compound; symmetry; system; functional; work function [eV]
Zr2TiNbN4(110); P4mm, tetragonal; slab thickness = 8.9 Å; DFT (PBEsol); 2.60